Calculations on a free-standing ZrO2 slab (parent phase: tetragonal P42/nmc, orientation: (112), cation layers: 8) (indexed on a 3.6 × 3.6 × 5.2 Å cell, with 4 H2O taken up on each face per 37 Å² cell) with LDA on r2SCAN+rVV10 geometries (remark: not checked against measurements; it may have no barrier to the lower form; sensitive to the arrangement of H; only metastable) yield a magnitude of the difference between its faces' vacuum levels of 0.01 eV. With r2SCAN+rVV10, we obtain for a slab model of the monoclinic HfO2 (011) surface (P21/c, free-standing, 8 cation layers) (with 1 H2O taken up on each face per 37 Å² cell) (remark: not checked against measurements; sensitive to the arrangement of H) a magnitude of the difference between its faces' vacuum levels of 0.00 eV and a change in ionisation energy from the bare film (from the bulk band edge, mean of both faces) of -0.15 eV.